Calculated properties

r2SCAN-D4//ωB97X-D3(BJ) run on the gas-phase silylation WOF4 + SiHCl3 → WO(SiCl3)F3 + HF (remark: not checked against measurements) finished: molar reaction enthalpy ΔrH at T = 298 K = 143.4 kJ/mol
CCSD(T)//ωB97X-D3(BJ) run on AlH(CH₃)Cl + H₂ → AlH₂Cl + CH₄ (gas-phase protonolysis) finished: molar reaction enthalpy ΔrH at T = 298 K = -9.1 kJ/mol
PBE0-D3(BJ)//ωB97X-D3(BJ) run on gas-phase ligand exchange Co(Me-amd)2 + AlCl3 → Co(Me-amd)Cl + Al(Me-amd)Cl2, Me-amd: N,N'-dimethylacetamidinate (remark: not checked against measurements) finished: molar reaction enthalpy ΔrH at T = 298 K = -109.0 kJ/mol
PBE0-D3(BJ)//ωB97X-D3(BJ) run on gas-phase abstraction Pt(CH3)2(cod) + Br → Pt(cyclo[CH2CH2CHCHCH2CHCHCH])(CH3)2 + HBr, cod: 1,5-cyclooctadiene (remark: the same calculation in ωB97M-V missed its lab check on transition metals' reaction enthalpies) finished: molar reaction enthalpy ΔrH at T = 298 K = 0.8 kJ/mol
CCSD(T)//ωB97X-D3(BJ) run on gas-phase formation of RuH₂(O)F₂ and BH₂F from RuH(O)F₃ and BH₃ via ligand exchange (remark: not checked against measurements; a species has a lower, rearranged form) finished: molar reaction enthalpy ΔrH at T = 298 K = -190.0 kJ/mol
ωB97M-V//ωB97X-D3(BJ) run on gas-phase formation of Nb(CH₃)Cl₄ and In(CH₃)₂Cl from NbCl₅ and In(CH₃)₃ via ligand exchange (remark: not checked against measurements) finished: molar reaction enthalpy ΔrH at T = 298 K = -48.7 kJ/mol, ΔG_rxn (100 °C, 1 bar) = -50.7 kJ/mol, ΔG_rxn (200 °C, 1 bar) = -51.3 kJ/mol, ΔG_rxn (300 °C, 1 bar) = -52.0 kJ/mol, ΔG_rxn (400 °C, 1 bar) = -52.6 kJ/mol
PW6B95-D3(BJ)//ωB97X-D3(BJ) run on gas-phase protolysis Mo(CH2CHCH2)Cp(CO)2 + (CH3)3CNH2 → Mo((CH3)3CNH)Cp(CO)2 + CH3CHCH2 (remark: the same calculation in ωB97M-V missed its lab check on transition metals' reaction enthalpies) finished: molar reaction enthalpy ΔrH at T = 298 K = 45.5 kJ/mol
PBE0-D3(BJ)//ωB97X-D3(BJ) run on reaction MoO₂F₂ + (CH₃)₃CNH₂ → MoO₂((CH₃)₃CNH)F + HF in the gas phase (remark: the same calculation in ωB97M-V missed its lab check on transition metals' reaction enthalpies) finished: molar reaction enthalpy ΔrH at T = 298 K = 13.4 kJ/mol
PW6B95-D3(BJ)//ωB97X-D3(BJ) run on gas-phase abstraction pathway from Al(CH₃)₂Cl + Br to Al(CH₂)(CH₃)Cl + HBr finished: molar reaction enthalpy ΔrH at T = 298 K = 50.7 kJ/mol
PBE0-D3(BJ)//ωB97X-D3(BJ) run on the gas-phase abstraction V(N(CH3)2)4 + OH → V(CH3NCH2)(N(CH3)2)3 + H2O (remark: the same calculation in ωB97M-V missed its lab check on transition metals' reaction enthalpies; a ground state's spin is unsure) finished: molar reaction enthalpy ΔrH at T = 298 K = -139.4 kJ/mol
PBE0-D3(BJ)//ωB97X-D3(BJ) run on IrCl₃ + (CH₃)₃CNH₂ → Ir((CH₃)₃CNH)Cl₂ + HCl (protonolysis, gas phase) (remark: the same calculation in ωB97M-V missed its lab check on transition metals' reaction enthalpies; strong spin-orbit coupling is left out) finished: molar reaction enthalpy ΔrH at T = 298 K = -49.2 kJ/mol
PW6B95-D3(BJ)//ωB97X-D3(BJ) run on gas-phase abstraction reaction of IrH(PF₃)₄ with NH₂ to give Ir(PF₃)₄ and NH₃ (remark: the same calculation in ωB97M-V missed its lab check on transition metals' reaction enthalpies; strong spin-orbit coupling is left out) finished: molar reaction enthalpy ΔrH at T = 298 K = -108.7 kJ/mol
r2SCAN-D4//ωB97X-D3(BJ) run on gas-phase silylation MoH2Cp2 + SiHCl3 → MoH(SiCl3)Cp2 + H2 (remark: not checked against measurements) finished: molar reaction enthalpy ΔrH at T = 298 K = -64.8 kJ/mol
PBE0-D3(BJ)//ωB97X-D3(BJ) run on the gas-phase protolysis SiH(CH3)2(OCH3) + CH3OH → SiH(CH3)(OCH3)2 + CH4 finished: molar reaction enthalpy ΔrH at T = 298 K = -108.0 kJ/mol
PW6B95-D3(BJ)//ωB97X-D3(BJ) run on HfI₄ + CH₃CH(CH₃)OH → Hf(CH₃CH(CH₃)O)I3 + HI (protonolysis, gas phase) (remark: the same calculation in ωB97M-V missed its lab check on transition metals' reaction enthalpies) finished: molar reaction enthalpy ΔrH at T = 298 K = -25.1 kJ/mol
CCSD(T)//ωB97X-D3(BJ) run on gas-phase formation of WH₂Cl₄ and BH₂Cl from WHCl₅ and BH₃ via ligand exchange (remark: not checked against measurements) finished: molar reaction enthalpy ΔrH at T = 298 K = -71.9 kJ/mol